DFT results

DFT (PBE) run on Mo2S3Se, isolated sheet, uniaxial ε = +1.6% along the shortest lattice translation finished: VBM depth below vacuum = 5.66 eV
DFT-LDA run on Bi5SbTe9, sheet, +1% biaxial strain in its plane finished: VBM depth below vacuum = 5.52 eV
DFT (PBEsol) run on SSeW, isolated sheet, isotropic in-plane strain of +1% finished: VBM depth below vacuum = 5.42 eV
DFT (PBE) run on S8Sn3Zr, isolated sheet finished: VBM depth below vacuum = 6.64 eV
r2SCAN meta-GGA run on MoS2, isolated sheet finished: VBM depth below vacuum = 6.11 eV
PBE+D3(BJ) run on Bi3Sb3SeS2Te6, sheet, +1.6% biaxial strain in its plane (remark: doubtful) finished: VBM depth below vacuum = 5.16 eV
DFT (PBEsol) run on HgPS2Se, isolated sheet finished: VBM depth below vacuum = 5.93 eV
PBEsol+D3(BJ) run on GeS8Sn3, isolated sheet finished: VBM depth below vacuum = 6.52 eV
HSE06@PBE run on PtS2, sheet finished: VBM depth below vacuum = 7.03 eV
HSE06@PBE run on MoS2Se2W, isolated sheet finished: VBM depth below vacuum = 5.61 eV
r2SCAN+rVV10 run on Pt2S2SeSnTe3, isolated sheet, +2.4% uniaxial strain along the shortest lattice vector, other dimensions fixed (remark: doubtful) finished: VBM depth below vacuum = 5.60 eV
HSE06 hybrid DFT run on Sn3S2Se4, sheet (remark: doubtful) finished: VBM depth below vacuum = 6.75 eV